At the PBEsol level, RuHfN (space group P4/nmm) shows a volume of 12.3 Å3/atom.